Relaxed structures from a DFT study of interstitial O at the Ga core of the 90° Shockley partial in GaSb (F-43m)

They can include metastable forms and reference structures, such as a clean host or a free molecule. Learned potentials proposed many of the starting structures, and made any amorphous part.

The defect in the dipole's cell (Ga288OSb288), relaxed in r2SCAN:
577
Lattice="21.2393 -21.3152 0.0118 23.7565 21.3152 -0.032 0 0 17.3492" pbc="T T T"
Sb 22.121 -18.208 0.012
Ga 24.597 -17.31 0.009
Sb 24.49 -14.653 0.007
Sb 16.975 -14.638 0.014
Ga 19.485 -13.749 0.015
Ga 26.956 -13.718 0
Sb 11.881 -11.093 0.026
Sb 19.445 -11.086 0.013
Sb 26.921 -11.077 -0.001
Ga 14.403 -10.183 0.006
Ga 21.954 -10.205 0.007
Sb 29.427 -7.565 -0.005
Sb 21.984 -7.545 0.009
Ga 24.491 -6.655 0.003
Ga 31.917 -6.703 0.016
Ga 9.305 -6.613 0.025
Ga 16.978 -6.639 0.008
Sb 31.965 -4.052 0.015
Sb 17.094 -3.977 0.007
Sb 24.61 -3.994 0.003
Sb 9.214 -3.949 0.019
Ga 4.153 -3.099 0.022
Ga 19.648 -3.103 0.005
Ga 27.12 -3.096 -0.006
Sb 20.005 -0.456 0.003
Ga 1.233 0.449 0.033
Ga 8.615 0.442 0.035
Sb 22.852 3.105 -0.004
Sb 38.35 3.063 0.007
Ga 25.377 4.013 -0.004
Ga 40.847 4.017 -0.008
Ga 18.006 4.07 -0.01
Sb 33.098 6.606 0.026
Sb 18.071 6.699 -0.001
Sb 25.499 6.67 -0.002
Ga 35.628 7.526 -0.002
Ga 20.554 7.572 -0.006
Ga 28.021 7.551 0.003
Sb 20.576 10.216 0.001
Sb 28.063 10.214 0
Ga 15.607 11.044 0.023
Ga 23.062 11.113 -0.007
Ga 30.58 11.102 0.016
Sb 23.024 13.767 -0.009
Sb 30.557 13.771 -0.001
Ga 18.053 14.573 -0.015
Ga 25.516 14.66 -0.01
Sb 25.413 17.316 -0.016
Ga 20.401 18.181 -0.015
Sb 3.778 -0.444 0.092
Ga 33.073 3.912 0.07
Sb 15.582 13.681 0.066
Ga 34.465 -3.262 0.188
Ga 14.97 0.704 0.236
Sb 34.984 -0.683 0.694
Ga 12.658 0.664 1.082
Sb 37.621 -0.657 1.919
Sb 13.192 -3.813 2.03
Sb 11.884 3.105 2.02
Sb 28.192 -14.624 2.149
Sb 30.628 -11.104 2.141
Ga 13.165 -6.509 2.115
Sb 31.103 -0.497 2.122
Sb 23.73 -0.443 2.149
Ga 26.28 0.462 2.092
Ga 42.513 0.472 2.139
Ga 7.034 4.053 2.113
Ga 14.273 4.138 2.112
Ga 9.421 7.583 2.088
Ga 24.121 18.195 2.149
Sb 18.389 -18.193 2.179
Ga 20.88 -17.294 2.181
Sb 20.754 -14.641 2.178
Ga 15.658 -13.796 2.183
Ga 23.247 -13.756 2.172
Sb 15.651 -11.107 2.177
Sb 23.202 -11.1 2.171
Ga 33.125 -10.289 2.156
Ga 10.623 -10.159 2.199
Ga 18.175 -10.206 2.183
Ga 25.691 -10.203 2.17
Sb 33.113 -7.663 2.164
Sb 25.715 -7.551 2.169
Sb 10.635 -7.461 2.189
Sb 18.209 -7.532 2.19
Ga 20.738 -6.657 2.18
Ga 28.209 -6.674 2.16
Sb 5.467 -3.963 2.202
Sb 20.863 -3.994 2.185
Sb 28.302 -4.017 2.162
Ga 38.003 -3.271 2.168
Ga 30.796 -3.155 2.187
Ga 23.391 -3.092 2.168
Ga 7.982 -3.02 2.235
Ga 15.829 -3.037 2.151
Sb 16.364 -0.415 2.199
Ga 18.871 0.447 2.196
Ga 5.105 0.454 2.239
Sb 4.6 3.097 2.164
Sb 19.141 3.103 2.166
Sb 26.636 3.108 2.151
Ga 36.934 3.86 2.168
Ga 21.639 4 2.167
Ga 29.206 3.97 2.16
Sb 29.295 6.644 2.163
Sb 36.884 6.569 2.159
Sb 14.35 6.749 2.163
Sb 21.76 6.657 2.164
Ga 31.84 7.507 2.208
Ga 16.843 7.558 2.171
Ga 24.258 7.563 2.166
Sb 16.853 10.19 2.187
Sb 24.303 10.223 2.165
Sb 31.868 10.202 2.182
Ga 19.328 11.087 2.17
Ga 26.808 11.118 2.166
Sb 19.289 13.733 2.169
Sb 26.789 13.781 2.163
Ga 21.763 14.636 2.161
Ga 29.298 14.686 2.171
Sb 21.653 17.288 2.151
Sb 23.775 20.853 2.156
Ga 35.587 -6.817 2.275
Sb 34.287 3.01 2.292
Sb 35.56 -4.186 2.376
O 12.216 -0.518 2.419
Sb 7.707 -0.354 2.382
Ga 33.549 0.444 2.611
Sb 41.225 -0.465 4.243
Ga 29.872 0.449 4.242
Ga 38.652 0.451 4.201
Ga 10.681 4.102 4.205
Sb 10.659 6.73 4.244
Sb 22.131 -18.204 4.348
Ga 24.608 -17.307 4.345
Sb 16.971 -14.653 4.344
Sb 24.483 -14.657 4.34
Ga 19.482 -13.761 4.343
Ga 26.961 -13.768 4.331
Sb 19.447 -11.1 4.343
Sb 26.907 -11.122 4.333
Ga 29.389 -10.256 4.315
Ga 14.394 -10.161 4.334
Ga 21.956 -10.215 4.339
Sb 21.989 -7.556 4.339
Sb 29.381 -7.623 4.327
Sb 14.407 -7.468 4.312
Ga 31.88 -6.85 4.332
Ga 24.49 -6.656 4.334
Sb 31.881 -4.233 4.329
Sb 24.608 -4 4.33
Ga 19.616 -3.084 4.348
Ga 27.113 -3.106 4.326
Sb 12.781 -0.577 4.287
Sb 3.766 -0.455 4.34
Sb 27.384 -0.452 4.301
Ga 1.254 0.459 4.322
Sb 15.433 3.134 4.277
Sb 22.866 3.105 4.33
Sb 38.318 3.095 4.32
Sb 8.213 3.225 4.314
Ga 17.928 3.992 4.332
Ga 25.392 4.007 4.322
Ga 40.843 4.003 4.307
Sb 18.037 6.644 4.34
Sb 25.513 6.67 4.327
Ga 20.525 7.535 4.332
Ga 35.629 7.507 4.339
Ga 13.129 7.598 4.329
Ga 28.036 7.56 4.327
Sb 13.118 10.221 4.337
Sb 20.56 10.186 4.333
Sb 28.084 10.232 4.329
Ga 23.045 11.094 4.334
Ga 30.607 11.138 4.341
Sb 23.011 13.75 4.331
Sb 30.613 13.824 4.335
Ga 18.053 14.596 4.347
Ga 25.501 14.643 4.328
Sb 25.387 17.298 4.32
Ga 20.409 18.199 4.314
Sb 11.881 -11.109 4.359
Ga 16.953 -6.607 4.357
Ga 9.38 -6.52 4.37
Sb 39.216 -4.072 4.362
Sb 17.04 -3.933 4.361
Sb 9.397 -3.816 4.387
Ga 4.117 -3.115 4.352
Ga 12.08 -3.145 4.357
Sb 19.982 -0.438 4.41
Ga 15.238 0.474 4.396
Ga 22.534 0.455 4.352
Sb 30.434 3.064 4.357
Sb 33.091 6.593 4.408
Ga 15.618 11.031 4.364
Sb 15.602 13.658 4.406
Ga 34.29 -3.29 4.541
Ga 33.055 3.898 4.467
Ga 8.811 0.658 4.656
Sb 33.802 -0.696 5.065
Ga 11.041 0.666 5.776
Sb 31.152 -0.669 6.261
Sb 37.664 -0.505 6.433
Ga 42.491 0.455 6.416
Sb 11.81 3.157 6.376
Ga 9.429 7.57 6.433
Sb 18.36 -18.205 6.512
Ga 20.858 -17.308 6.513
Sb 20.739 -14.652 6.516
Sb 28.189 -14.615 6.515
Ga 23.236 -13.768 6.51
Ga 15.706 -13.746 6.512
Sb 15.675 -11.077 6.499
Sb 23.19 -11.112 6.51
Sb 30.631 -11.107 6.482
Ga 33.116 -10.253 6.517
Ga 10.62 -10.182 6.532
Ga 18.196 -10.198 6.51
Ga 25.679 -10.218 6.498
Sb 25.696 -7.569 6.504
Sb 33.108 -7.627 6.528
Sb 10.631 -7.49 6.537
Sb 18.23 -7.535 6.504
Ga 20.755 -6.657 6.506
Ga 28.19 -6.711 6.498
Ga 13.185 -6.635 6.541
Sb 28.253 -4.067 6.501
Sb 5.421 -4.005 6.516
Sb 20.878 -4 6.5
Ga 30.742 -3.27 6.478
Ga 37.961 -3.169 6.51
Ga 7.914 -3.053 6.524
Ga 23.405 -3.099 6.501
Sb 23.75 -0.451 6.509
Ga 4.861 0.451 6.548
Ga 26.258 0.478 6.49
Sb 4.597 3.113 6.505
Sb 19.127 3.093 6.505
Sb 26.616 3.121 6.502
Ga 14.298 4.01 6.471
Ga 21.637 3.989 6.496
Ga 29.166 4.005 6.496
Ga 37.04 3.988 6.528
Ga 7.045 4.064 6.511
Sb 21.756 6.649 6.5
Sb 14.326 6.658 6.482
Sb 29.278 6.667 6.506
Sb 36.951 6.656 6.505
Ga 16.814 7.525 6.509
Ga 24.259 7.547 6.497
Ga 31.815 7.54 6.544
Sb 16.841 10.167 6.531
Sb 24.299 10.206 6.499
Sb 31.856 10.219 6.52
Ga 19.324 11.058 6.502
Ga 26.804 11.096 6.499
Sb 19.298 13.704 6.5
Sb 26.772 13.757 6.495
Ga 21.761 14.643 6.497
Ga 29.277 14.651 6.497
Sb 21.655 17.301 6.488
Ga 24.127 18.206 6.487
Sb 23.799 20.868 6.455
Ga 35.594 -6.804 6.579
Sb 35.566 -4.173 6.648
Sb 13.249 -3.967 6.578
Ga 15.822 -3.022 6.568
Sb 7.344 -0.431 6.584
Ga 18.705 0.449 6.588
Sb 34.52 3.062 6.637
Sb 16.11 -0.355 6.743
Ga 35.238 0.49 6.945
Sb 11.04 -0.426 8.249
Ga 30.137 0.45 8.543
Ga 29.41 -10.208 8.649
Ga 11.705 -3.023 8.583
Sb 27.552 -0.457 8.592
Sb 41.385 -0.467 8.624
Ga 38.902 0.436 8.552
Sb 30.472 3.092 8.636
Ga 10.68 4.097 8.563
Sb 10.643 6.721 8.608
Ga 13.129 7.559 8.647
Sb 22.117 -18.206 8.684
Ga 24.592 -17.308 8.679
Sb 24.486 -14.651 8.678
Sb 16.974 -14.64 8.688
Ga 19.484 -13.75 8.687
Ga 26.952 -13.715 8.667
Sb 11.882 -11.105 8.704
Sb 19.445 -11.088 8.685
Sb 26.918 -11.074 8.669
Ga 14.415 -10.227 8.688
Ga 21.955 -10.206 8.68
Sb 14.464 -7.56 8.678
Sb 29.425 -7.563 8.667
Sb 21.985 -7.546 8.681
Ga 16.991 -6.655 8.683
Ga 24.492 -6.655 8.676
Ga 31.917 -6.701 8.689
Ga 9.301 -6.63 8.703
Sb 31.965 -4.051 8.689
Sb 39.207 -4.101 8.654
Sb 9.204 -3.965 8.707
Sb 17.116 -3.992 8.682
Sb 24.611 -3.995 8.675
Ga 4.141 -3.104 8.697
Ga 19.665 -3.112 8.68
Ga 27.121 -3.097 8.667
Sb 20.029 -0.465 8.681
Ga 1.221 0.45 8.701
Ga 8.566 0.43 8.75
Ga 22.537 0.458 8.659
Sb 8.264 3.111 8.655
Sb 22.856 3.105 8.67
Sb 38.35 3.063 8.681
Sb 15.522 3.237 8.672
Ga 33.072 3.909 8.745
Ga 25.38 4.012 8.67
Ga 40.847 4.017 8.665
Ga 17.999 4.058 8.673
Sb 33.096 6.601 8.701
Sb 18.066 6.69 8.677
Sb 25.499 6.668 8.673
Ga 28.02 7.548 8.678
Ga 35.628 7.517 8.674
Ga 20.55 7.566 8.67
Sb 13.123 10.185 8.655
Sb 20.573 10.212 8.676
Sb 28.06 10.21 8.676
Ga 15.607 11.047 8.698
Ga 23.059 11.109 8.668
Ga 30.578 11.094 8.691
Sb 15.582 13.683 8.741
Sb 23.021 13.764 8.666
Sb 30.551 13.763 8.676
Ga 18.053 14.574 8.66
Ga 25.512 14.656 8.665
Sb 25.403 17.312 8.658
Ga 20.402 18.183 8.658
Sb 3.76 -0.449 8.758
Ga 34.465 -3.261 8.863
Ga 14.951 0.678 8.995
Sb 34.985 -0.682 9.369
Ga 12.666 0.66 9.999
Sb 37.623 -0.655 10.593
Sb 13.232 -3.871 10.699
Sb 11.877 3.15 10.693
Sb 28.182 -14.613 10.819
Ga 23.245 -13.754 10.846
Sb 23.201 -11.099 10.845
Sb 30.623 -11.092 10.816
Ga 33.123 -10.284 10.831
Ga 25.69 -10.202 10.843
Sb 33.112 -7.659 10.838
Sb 25.714 -7.55 10.844
Ga 28.208 -6.673 10.835
Ga 13.177 -6.56 10.783
Sb 28.301 -4.017 10.837
Ga 38.004 -3.27 10.843
Ga 23.398 -3.094 10.843
Ga 15.861 -3.045 10.821
Sb 31.102 -0.497 10.797
Sb 23.741 -0.445 10.823
Ga 26.288 0.461 10.766
Ga 42.509 0.472 10.812
Sb 4.586 3.104 10.838
Sb 19.151 3.103 10.843
Sb 26.639 3.108 10.826
Ga 36.934 3.857 10.844
Ga 21.647 4.002 10.842
Ga 29.208 3.969 10.835
Ga 7.017 4.067 10.784
Ga 14.285 4.149 10.801
Sb 29.296 6.643 10.838
Sb 36.885 6.565 10.836
Sb 21.763 6.657 10.84
Sb 14.35 6.758 10.839
Ga 9.409 7.598 10.768
Ga 16.845 7.561 10.846
Ga 24.26 7.563 10.841
Sb 24.302 10.221 10.841
Ga 19.328 11.087 10.845
Ga 26.807 11.115 10.842
Sb 19.289 13.733 10.844
Sb 26.784 13.777 10.838
Ga 21.762 14.636 10.836
Ga 29.291 14.68 10.847
Sb 21.649 17.288 10.826
Ga 24.117 18.195 10.824
Sb 23.769 20.853 10.828
Sb 18.387 -18.192 10.854
Ga 20.877 -17.292 10.855
Sb 20.752 -14.64 10.852
Ga 15.662 -13.808 10.864
Sb 15.659 -11.124 10.864
Ga 10.623 -10.166 10.875
Ga 18.18 -10.214 10.86
Sb 10.635 -7.468 10.865
Sb 18.218 -7.541 10.869
Ga 20.745 -6.662 10.856
Sb 5.447 -3.971 10.875
Sb 20.873 -3.999 10.862
Ga 30.796 -3.155 10.861
Ga 7.954 -3.026 10.915
Sb 16.417 -0.428 10.898
Ga 18.909 0.448 10.871
Ga 5.048 0.457 10.914
Ga 31.84 7.505 10.883
Sb 16.853 10.193 10.861
Sb 31.868 10.2 10.857
Ga 35.587 -6.815 10.95
Sb 34.287 3.008 10.968
Sb 35.56 -4.184 11.051
Sb 7.625 -0.365 11.067
Ga 33.548 0.443 11.286
Sb 12.694 -0.39 12.508
Ga 12.086 -2.977 12.917
Sb 41.227 -0.464 12.92
Ga 29.873 0.449 12.918
Ga 38.653 0.45 12.877
Sb 15.439 3.107 12.943
Ga 10.665 4.115 12.886
Sb 10.652 6.742 12.917
Sb 22.125 -18.202 13.023
Ga 24.6 -17.302 13.023
Sb 16.973 -14.656 13.027
Sb 24.479 -14.653 13.016
Ga 19.484 -13.762 13.021
Ga 26.956 -13.763 13.007
Sb 11.883 -11.108 13.036
Sb 19.449 -11.101 13.023
Sb 26.905 -11.119 13.008
Ga 29.387 -10.252 12.995
Ga 14.396 -10.161 13.014
Ga 21.957 -10.216 13.017
Sb 21.99 -7.557 13.019
Sb 29.38 -7.62 13.004
Sb 14.413 -7.468 12.992
Ga 31.88 -6.849 13.007
Ga 24.492 -6.657 13.012
Ga 16.96 -6.609 13.031
Ga 9.389 -6.493 13.04
Sb 31.88 -4.232 13.005
Sb 39.216 -4.071 13.037
Sb 24.61 -4.001 13.009
Sb 17.052 -3.937 13.039
Sb 9.414 -3.781 13.042
Ga 4.108 -3.116 13.03
Ga 19.626 -3.086 13.023
Ga 27.114 -3.106 13.003
Sb 3.737 -0.459 13.021
Sb 27.385 -0.452 12.98
Ga 15.167 0.439 13.043
Ga 1.235 0.459 13
Ga 22.552 0.456 13.027
Sb 22.873 3.107 13.005
Sb 30.434 3.065 13.033
Sb 38.319 3.094 12.997
Sb 8.191 3.25 12.982
Ga 17.925 3.987 13.003
Ga 25.398 4.009 12.997
Ga 40.844 4.001 12.987
Sb 18.036 6.64 13.012
Sb 25.516 6.673 13.002
Ga 20.524 7.533 13.007
Ga 35.63 7.507 13.015
Ga 13.124 7.605 13.004
Ga 28.039 7.564 13.002
Sb 13.117 10.227 13.011
Sb 20.559 10.185 13.007
Sb 28.088 10.237 13.004
Ga 15.618 11.033 13.039
Ga 23.044 11.093 13.009
Ga 30.611 11.147 13.015
Sb 23.009 13.749 13.006
Sb 30.621 13.836 13.007
Ga 18.053 14.597 13.022
Ga 25.498 14.641 13.003
Sb 25.381 17.296 12.995
Ga 20.409 18.2 12.99
Sb 20.007 -0.441 13.084
Ga 33.056 3.898 13.143
Sb 33.092 6.594 13.084
Sb 15.602 13.659 13.081
Ga 34.29 -3.289 13.217
Ga 8.752 0.677 13.296
Sb 33.802 -0.695 13.741
Ga 11.037 0.658 14.235
Sb 31.152 -0.669 14.937
Sb 11.808 3.126 15.024
Sb 37.665 -0.505 15.11
Ga 42.49 0.454 15.097
Ga 14.29 4.006 15.121
Sb 14.324 6.656 15.149
Ga 9.429 7.57 15.113
Sb 23.797 20.868 15.14
Sb 18.361 -18.207 15.191
Ga 20.858 -17.308 15.192
Sb 20.741 -14.652 15.194
Sb 28.186 -14.607 15.19
Ga 23.237 -13.768 15.19
Ga 15.705 -13.74 15.192
Sb 15.674 -11.068 15.181
Sb 23.191 -11.112 15.189
Sb 30.631 -11.107 15.159
Ga 33.116 -10.252 15.194
Ga 10.624 -10.163 15.203
Ga 18.196 -10.194 15.188
Ga 25.68 -10.22 15.177
Sb 25.697 -7.57 15.182
Sb 33.108 -7.626 15.204
Sb 10.636 -7.466 15.205
Sb 18.228 -7.531 15.185
Ga 20.753 -6.656 15.184
Ga 28.19 -6.71 15.176
Ga 13.173 -6.547 15.18
Sb 28.253 -4.067 15.179
Sb 5.43 -3.998 15.186
Sb 20.876 -3.998 15.182
Sb 13.22 -3.856 15.176
Ga 30.742 -3.27 15.154
Ga 37.961 -3.17 15.185
Ga 23.403 -3.098 15.179
Ga 7.921 -3.032 15.185
Ga 15.816 -3.008 15.229
Sb 23.751 -0.45 15.191
Ga 4.85 0.455 15.217
Ga 18.703 0.453 15.238
Ga 26.259 0.48 15.17
Sb 4.592 3.116 15.179
Sb 19.132 3.096 15.174
Sb 26.617 3.123 15.178
Ga 21.64 3.991 15.168
Ga 29.167 4.008 15.172
Ga 37.041 3.989 15.203
Ga 7.037 4.075 15.189
Sb 21.759 6.651 15.174
Sb 29.28 6.671 15.181
Sb 36.952 6.658 15.181
Ga 16.812 7.524 15.18
Ga 24.261 7.549 15.171
Ga 31.818 7.547 15.218
Sb 16.84 10.166 15.204
Sb 24.301 10.209 15.174
Sb 31.861 10.229 15.193
Ga 19.323 11.058 15.176
Ga 26.806 11.099 15.173
Sb 19.297 13.703 15.175
Sb 26.776 13.761 15.169
Ga 21.761 14.643 15.172
Ga 29.281 14.658 15.169
Sb 21.656 17.301 15.165
Ga 24.127 18.206 15.165
Ga 35.595 -6.804 15.255
Sb 35.566 -4.174 15.323
Sb 7.331 -0.416 15.254
Sb 34.521 3.063 15.312
Sb 16.113 -0.349 15.368
Ga 35.238 0.49 15.62
Sb 11.037 -0.41 16.685
Ga 11.699 -2.962 17.23
Ga 38.901 0.436 17.23
Ga 30.137 0.452 17.219
Ga 10.701 4.07 17.235
Ga 29.413 -10.211 17.327
Sb 14.437 -7.501 17.337
Sb 39.206 -4.102 17.33
Sb 27.552 -0.455 17.27
Sb 41.383 -0.469 17.303
Ga 22.52 0.459 17.335
Sb 8.271 3.116 17.321
Sb 30.472 3.094 17.311
Sb 15.53 3.261 17.327
Sb 10.652 6.7 17.276
Ga 13.131 7.554 17.318
Sb 13.124 10.181 17.329
